Computed values

optB88-vdW//rev-vdW-DF2 run on Ir(acac)(CO)₂* → Ir(acac)(CO)* + CO* (acac = acetylacetonate) on Ir(111) with a preadsorbed C₂H₅ layer of 5.0 per nm², 1.61 nm² cell, acac: acetylacetonate (remark: the same calculation in rev-vdW-DF2 missed its lab check on clean surfaces' barriers) finished: reaction barrier measured from the adsorbed reactant = 0.20 eV, apparent activation energy relative to the gas-phase reactant = -1.21 eV, ΔETS relative to the clean surface (gas-phase reference for both) = 1.34 eV
optB88-vdW//rev-vdW-DF2 run on elementary step CHOH* → HCO* + H* on the Al/Cu-terminated θ-CuAl₂(101) surface (remark: the same calculation in rev-vdW-DF2 missed its lab check) finished: reaction barrier measured from the adsorbed reactant = 0.65 eV
optB88-vdW//rev-vdW-DF2 run on CHC(C)NH* → CHC(C)N* + H* on Co/Si-terminated CoSi₂(110) (remark: the same calculation in rev-vdW-DF2 missed its lab check) finished: reaction barrier measured from the adsorbed reactant = 1.03 eV
optB88-vdW//rev-vdW-DF2 run on (CH₃)₃CNH₂* → CH₃C(CH₂)(CH₃)NH₂* + H* on Rh(111) precovered with 1.3 hfac nm⁻², 1.57 nm² cell, hfac: hexafluoroacetylacetonate (remark: the same calculation in rev-vdW-DF2 missed its lab check on clean surfaces' barriers) finished: reaction barrier measured from the adsorbed reactant = 0.76 eV
optB88-vdW//rev-vdW-DF2 run on the reaction Hf(NH3)F4* → HfF4* + NH3* on Hf/N-terminated HfN(100) (remark: the same calculation in rev-vdW-DF2 missed its lab check) finished: reaction barrier measured from the adsorbed reactant = 1.02 eV
rev-vdW-DF2 run on H₂O(a) → OH(a) + H(a) on Ru(101̄5) precovered with 1.2 2,3-dimethylbutadiene/nm², 1.69 nm² cell, dmbd: 2,3-dimethylbutadiene (remark: this method missed its lab check on clean surfaces' barriers) finished: reaction barrier measured from the adsorbed reactant = 0.48 eV, reverse barrier referenced to the products adsorbed separately = 1.42 eV
r2SCAN+rVV10//rev-vdW-DF2 run on SiH₄* → SiH₃* + H* step on PtSi(011) with Si termination, axes b < a < c, and 6.3 Cl per nm² preadsorbed, in-plane cell area 1.58 nm² (remark: the same calculation in rev-vdW-DF2 missed its lab check on clean surfaces' barriers; the surface itself rearranges) finished: reaction barrier measured from the adsorbed reactant = 0.38 eV, reverse barrier referenced to the products adsorbed separately = 0.61 eV, apparent activation energy relative to the gas-phase reactant = 0.20 eV
optB88-vdW//rev-vdW-DF2 run on the reaction MoO2Br2* → MoOBr2* + O* on Mo(110) precovered with 10.7 Si per nm², 1.12 nm² cell (remark: the same calculation in rev-vdW-DF2 missed its lab check on clean surfaces' barriers; an adsorbed state may be short-lived) finished: reaction barrier measured from the adsorbed reactant = 0.67 eV
r2SCAN+rVV10//rev-vdW-DF2 run on reaction Al(N(CH3)2)3* → Al(N(CH3)2)2* + N(CH3)2* on Al-terminated RuAl(100) precovered with 1.9 Me-amd per nm², 1.61 nm² cell, Me-amd: N,N'-dimethylacetamidinate (remark: the same calculation in rev-vdW-DF2 missed its lab check on clean surfaces' barriers) finished: reaction barrier measured from the adsorbed reactant = 0.99 eV, apparent activation energy relative to the gas-phase reactant = -1.83 eV, ΔETS relative to the clean surface (gas-phase reference for both) = 0.35 eV
optB88-vdW//rev-vdW-DF2 run on Al(CH₃)₂Cl(ads) → Al(CH₃)₂(ads) + Cl(ads) on acac-precovered (2.4 nm⁻²) Al/Ni-terminated NiAl(110), 1.64 nm² cell, acac: acetylacetonate (remark: the same calculation in rev-vdW-DF2 missed its lab check on clean surfaces' barriers; the saddle has no imaginary mode on a rigid slab) finished: reaction barrier measured from the adsorbed reactant = 0.02 eV, apparent activation energy relative to the gas-phase reactant = -1.23 eV
optB88-vdW//rev-vdW-DF2 run on formation of Ni(PF₃)₃* and PF₃* from Ni(PF₃)₄* on the Ni/Si-terminated (111) facet of NiSi already carrying 2.6 Si adatoms per nm², in-plane cell area 1.54 nm² (remark: the same calculation in rev-vdW-DF2 missed its lab check on clean surfaces' barriers) finished: reaction barrier measured from the adsorbed reactant = 0.91 eV, apparent activation energy relative to the gas-phase reactant = 0.16 eV
optB88-vdW//rev-vdW-DF2 run on the reaction TiF2* → TiF* + F* on Al-terminated Al3Ti(110) precovered with 10.7 C per nm², 1.4 nm² cell (remark: the same calculation in rev-vdW-DF2 missed its lab check on clean surfaces' barriers; the surface itself rearranges; the layer rearranges into a lower form than its reference; an adsorbed state may be short-lived; the layer has a lower arrangement that the search missed; the saddle has no imaginary mode on a rigid slab; counts from the reactant's rearranged layer; the top may be too high, as its layer is in a higher form than the reactant's; may include a further rebuilding of the surface; the saddle is mainly another motion than the bond's breaking) finished: reaction barrier measured from the adsorbed reactant = 0.69 eV
RPBE//rev-vdW-DF2 run on CH₂OH(ads) → HCHO(ads) + H(ads) on Al-terminated D023-ZrAl₃(110) finished: reaction barrier measured from the adsorbed reactant = 0.92 eV
r2SCAN+rVV10//rev-vdW-DF2 run on the reaction CH3NH2* → CH2NH2* + H* on Mo/Si-terminated tetragonal MoSi2(110) (remark: the same calculation in rev-vdW-DF2 missed its lab check) finished: reaction barrier measured from the adsorbed reactant = 1.53 eV, apparent activation energy relative to the gas-phase reactant = 0.11 eV
rev-vdW-DF2 run on the reaction Ru(CO)4* → Ru(CO)3* + CO* on Ru/Si-terminated CsCl-type RuSi(110) precovered with 14.4 Si per nm², 0.97 nm² cell (remark: this method missed its lab check on clean surfaces' barriers; an adsorbed state may be short-lived) finished: reaction barrier measured from the adsorbed reactant = 0.34 eV